First-principles data

reaction Hacac* → acac* + H* on Al/Cu-terminated θ-CuAl2(101), Hacac: acetylacetone (enol), acac: acetylacetonate; rev-vdW-DF2 (remark: this method missed its lab check); forward activation barrier from the adsorbed reactant 0.36 eV; saddle-point energy with respect to the gaseous reactant -0.86 eV
N2O(ads) → N2(ads) + O(ads) on MeCp-covered Ir(111) (1.9 MeCp/nm²), slab cell with a surface area of 1.61 nm²; r2SCAN+rVV10//rev-vdW-DF2 (remark: the same calculation in rev-vdW-DF2 missed its lab check on clean surfaces' barriers); forward activation barrier from the adsorbed reactant 0.04 eV; ETS − E(separately adsorbed products) 2.23 eV; saddle-point energy with respect to the gaseous reactant -1.00 eV
the reaction SiHN(C(CH3)(NCH3))(CH3)* → Me-amd* + SiH* on Co/Si-terminated CoSi2(110), Me-amd: N,N'-dimethylacetamidinate; rev-vdW-DF2 (remark: this method missed its lab check; the barrier may be too low, as DFT didn't follow the whole path; an earlier saddle may be higher); forward activation barrier from the adsorbed reactant 0.31 eV
reaction Mo((CH3)3CN)2(N(CH3)2)2* → Mo((CH3)3CN)2(N(CH3)2)* + N(CH3)2* on Si-terminated tetragonal MoSi2(112) precovered with 1.8 (CH3)3CN per nm², slab cell with a surface area of 1.65 nm²; RPBE//rev-vdW-DF2 (remark: the surface itself rearranges; the barrier may be far too high, as the path may not begin at the reactant's lowest pose; the layer rearranges into a higher form than its reference, and a lower one may exist; the reactant is unbound in this method, so this means little); forward activation barrier from the adsorbed reactant 0.96 eV
reaction Al(CH3CH(CH2)CH3)2(dmap)* → Al(CH3CH(CH2)CH3)2* + dmap* on Al-terminated Ni2Al3(10-11), dmap: 1-dimethylamino-2-propoxide; optB88-vdW//rev-vdW-DF2 (remark: the same calculation in rev-vdW-DF2 missed its lab check); forward activation barrier from the adsorbed reactant 0.63 eV; saddle-point energy with respect to the gaseous reactant -1.53 eV
the reaction Al(CH3)2Cl* → Al(CH3)Cl* + CH3* on Al/Sc-terminated Al3Sc(111) precovered with 2.5 Me-amd per nm², 2.03 nm² cell, Me-amd: N,N'-dimethylacetamidinate; optB88-vdW//rev-vdW-DF2 (remark: the same calculation in rev-vdW-DF2 missed its lab check on clean surfaces' barriers; the layer rearranges into a higher form than its reference, and a lower one may exist); forward activation barrier from the adsorbed reactant 0.77 eV; saddle-point energy with respect to the gaseous reactant -0.59 eV
reaction Ni(tmeda)Cl2* → Ni(CH3N(CH3)CH2CHN(CH3)CH3)Cl2* + H* on Al-terminated NiAl(100), tmeda: tetramethylethylenediamine; r2SCAN+rVV10//rev-vdW-DF2 (remark: the same calculation in rev-vdW-DF2 missed its lab check; may be bound too weakly, as this method favours another spin; the barrier may be far too high, as the path may not begin at the reactant's lowest pose; it probably has a faster way to split); forward activation barrier from the adsorbed reactant 1.66 eV; saddle-point energy with respect to the gaseous reactant -3.19 eV
CH3OH* → CH2OH* + H* on Cp-precovered Mo(321) (2.4 Cp/nm²), slab cell with a surface area of 1.67 nm²; rev-vdW-DF2 (remark: this method missed its lab check on clean surfaces' barriers; the layer has a lower arrangement that the search missed); forward activation barrier from the adsorbed reactant 0.76 eV; ETS − E(separately adsorbed products) 1.10 eV
*CHCHCHCHCC → *CCHCHCHCC + *H over Rh(100); RPBE//rev-vdW-DF2; forward activation barrier from the adsorbed reactant 0.72 eV
reaction Ru(CH2CHCHCH2)(PhEt)* → Ru(CH2CHCCH2)(PhEt)* + H* on Ru(10-15) precovered with 5.9 O per nm², 1.69 nm² cell, PhEt: ethylbenzene; RPBE//rev-vdW-DF2 (remark: the layer rearranges into a higher form than its reference, and a lower one may exist; the search may have missed a lower arrangement of the layer); forward activation barrier from the adsorbed reactant 1.15 eV; saddle-point energy with respect to the gaseous reactant 1.11 eV
MoOCl3_ads → MoCl3_ads + O_ads on silicon-terminated Mo5Si3(110); rev-vdW-DF2 (remark: this method missed its lab check; a bond is so stretched that an adsorbate may be little more than its pieces; the barrier may be far too high, as the path may not begin at the reactant's lowest pose); forward activation barrier from the adsorbed reactant 0.69 eV
the reaction Ru(acac)3* → Ru(CH3C(O)CC(CH3)O)(acac)2* + H* on Al-terminated RuAl(100) precovered with 14.9 Al per nm², 1.61 nm² cell, acac: acetylacetonate; r2SCAN+rVV10//rev-vdW-DF2 (remark: the same calculation in rev-vdW-DF2 missed its lab check on clean surfaces' barriers; the barrier may be far too high, as the path may not begin at the reactant's lowest pose; the layer is metastable; the barrier may be too low, as DFT didn't follow the whole path); forward activation barrier from the adsorbed reactant 1.60 eV; saddle-point energy with respect to the gaseous reactant -2.49 eV
reaction Ni(CH2CHCH2)(Cp)* → Ni(CH2CHCH)(Cp)* + H* on Ni/Si-terminated NiSi(111) precovered with 2.6 Si per nm², slab cell with a surface area of 1.16 nm²; rev-vdW-DF2 (remark: this method missed its lab check on clean surfaces' barriers); forward activation barrier from the adsorbed reactant 1.17 eV